Computed values

With HSE06, we obtain for an N vacancy with added H near the interface of SiO₂ on the polar faces of GaN (5.9 Å into the GaN from interface 2, the N face, (000-1), of GaN against SiO2) (remark: one site in one model; a metastable level; this method missed its lab check) a transition level above valence band of GaN (+1/0) of 1.98 eV. With TASK, we obtain for an O vacancy with added 2 H near the interface of Al2O3 on GaN(0001) (2.7 Å into the amorphous Al2O3 from interface 1, the Ga face, (0001), of GaN against Al2O3) (remark: one site in one model; the same calculation in HSE06 missed its lab check) a transition level above valence band of GaN (+2/0) of 1.67 eV. With HSE06, we obtain for a Ga vacancy near the interface of pseudomorphic Al0.25Ga0.75N on GaN(0001) (3.5 Å into the Al0.25Ga0.75N from interface 2, the N face, (000-1), of GaN against Al0.25Ga0.75N, at a site bonded to 4 N) (remark: one site in one model; a metastable level; the defect moves or rebonds away from this site; includes a wider rearrangement of the stack; this method missed its lab check) a transition level above valence band of GaN (+3/+2) of 0.95 eV, a transition level below conduction band of GaN (+3/+2) of 2.26 eV, a transition level above valence band of Al0.25Ga0.75N (+3/+2) of 1.20 eV and a transition level below conduction band of Al0.25Ga0.75N (+3/+2) of 2.52 eV. Calculations on an O vacancy near the interface of HfO2 on GaN(0001) (4.7 Å into the amorphous HfO2 from interface 2, the N face, (000-1), of GaN against HfO2, at a site bonded to 3 Hf) with HSE06 (remark: one site in one model; one charge is only metastable; the glass itself may hold the carrier; not converged with the cell's size; a lower structure may be missing; this method missed its lab check) yield a transition level above valence band of GaN (+2/+1) of 3.78 eV, a transition level below conduction band of GaN (+2/+1) of -0.57 eV, a transition level above valence band of amorphous HfO2 (+2/+1) of 4.70 eV, a transition level below conduction band of amorphous HfO2 (+2/+1) of 0.86 eV, a transition level above valence band of GaN (+2/0) of 3.51 eV and a transition level below conduction band of GaN (+2/0) of -0.30 eV. Calculations on Ga_Si near the interface of the Si₃N₄-capped polar faces of GaN (0.8 Å into the amorphous Si3N4 from interface 2, the N face, (000-1), of GaN against Si3N4, at a site bonded to 4 N) with HISS (remark: one site in one model; the same calculation in HSE06 missed its lab check) yield a transition level above valence band of GaN (0/-1) of 1.20 eV. Calculations on Si on Ga's site with added H near the interface of Al2SiO5 on GaN(0001) (3.5 Å into the GaN from interface 1, the Ga face, (0001), of GaN against Al2SiO5) with TASK (remark: one site in one model; the passivant doesn't stay bonded at the defect; the same calculation in HSE06 missed its lab check) yield a transition level above valence band of GaN (+2/0) of 1.98 eV. Calculations on interstitial H near the interface of pseudomorphic Al0.5Ga0.5N on GaN(0001) (2.6 Å into the Al0.5Ga0.5N from interface 2, the N face, (000-1), of GaN against Al0.5Ga0.5N, bonded to 1 Ga + 1 N at charge +1, bonded to 1 Al + 2 Ga at charge -1) with HSE06 (remark: one site in one model; this method missed its lab check) yield a transition level above valence band of GaN (+1/-1) of 2.68 eV, a transition level below conduction band of GaN (+1/-1) of 0.53 eV, a transition level above valence band of Al0.5Ga0.5N (+1/-1) of 3.08 eV and a transition level below conduction band of Al0.5Ga0.5N (+1/-1) of 1.07 eV.